First-principles data

1. GdSi (space group Pnma), (010) facet, 7.7 Å film: r2SCAN magnetic moment 3.77 Bohr magnetons per atom
2. MgTb (space group Pm$\bar{3}$m): LDA (VWN) magnetic moment 3.05 Bohr magnetons per atom
3. MnCo2Ga8 (space group Cmmm), (110) surface, 6.4 Å film: r2SCAN magnetic moment 0.32 Bohr magnetons per atom
4. Co2AgCu (space group I4/mmm), (100) surface, 3.6 Å film: optB86b-vdW+SOC magnetic moment 0.93 Bohr magnetons per atom
5. FePd$_{2}$Cu (space group I4/mmm), (100) facet, 9.7 Å film: LDA (VWN) magnetic moment 0.96 Bohr magnetons per atom
6. Mg$_{2}$CeSi$_{2}$ (space group P4/mmm): PBEsol+U+SOC magnetic moment 0.09 Bohr magnetons per atom
7. tetragonal Sr2FeMoO6 (space group I4/m, no. 87): PBEsol+SOC magnetic moment 0.40 Bohr magnetons per atom [measured: saturation moment per atom = 0.36 μB (double perovskite)]
8. HNiOCl (space group R3m): TASK magnetic moment 0.50 Bohr magnetons per atom
9. CoCu$_{4}$, (0001)-oriented film, about 10 Å thick ({111} on the underlying cubic axes), with Ru for the outermost Cu: HSE06 magnetic moment 0.95 Bohr magnetons per atom
10. CuV$_{2}$O$_{6}$ (space group P$\bar{1}$), (110) facet, 6.4 Å film: PBEsol magnetic moment 0.11 Bohr magnetons per atom
11. Ti$_{6}$CoSe$_{2}$ (space group P$\bar{6}$2m), (10$\bar{1}$0) facet, 17.8 Å film: PBEsol magnetic moment 0.07 Bohr magnetons per atom
12. Fe$_{3}$Pt$_{4}$Ni$_{2}$ (space group C2/m), (100) facet, 7.8 Å film: HSE06 magnetic moment 1.52 Bohr magnetons per atom
13. Cr2SbTe6 (space group P-31m), (11-20) surface, 3.5 Å film: PBEsol (remark: not the ground state) magnetic moment 0.78 Bohr magnetons per atom
14. Ru4Co5 (space group I4/mmm): HSE06 magnetic moment 1.48 Bohr magnetons per atom
15. CaFeO$_{3}$ (space group Pnma), (100) facet, 7.9 Å film: PBEsol magnetic moment 0.68 Bohr magnetons per atom
16. Fe$_{6}$Co$_{5}$Ni (space group P$\bar{3}$m1), (10$\bar{1}$0) facet, 10.3 Å film: LDA magnetic moment 2.12 Bohr magnetons per atom
17. 2H-VS$_{2}$ (space group P6$_{3}$/mmc), 2D sheet, 3 layers: LDA magnetic moment 0.00 Bohr magnetons per atom
18. MnPdNi$_{3}$ (space group C2): BEEF-vdW magnetic moment 1.15 Bohr magnetons per atom
19. Ti$_{2}$VGe$_{2}$ (space group P4/mbm), (100) facet, 6.5 Å film: r2SCAN magnetic moment 0.58 Bohr magnetons per atom
20. GdTe$_{2}$ (space group P4/nmm), (100) facet, 11.0 Å film: PBEsol magnetic moment 2.30 Bohr magnetons per atom
21. Cs$_{2}$MoOCl$_{5}$ (space group I4mm): r2SCAN magnetic moment 0.11 Bohr magnetons per atom
22. Ta$_{3}$TiRu$_{2}$Rh$_{2}$Co$_{4}$Al$_{4}$ (space group Fmm2): SCAN+rVV10 magnetic moment 0.31 Bohr magnetons per atom
23. LaMn$_{3}$Ge$_{2}$ (space group P6$_{3}$/mmc), (10$\bar{1}$0) facet, 10.5 Å film: PBEsol (remark: doubtful) magnetic moment 0.83 Bohr magnetons per atom
24. CrSeI (space group Pmmn): r2SCAN+rVV10 magnetic moment 1.00 Bohr magnetons per atom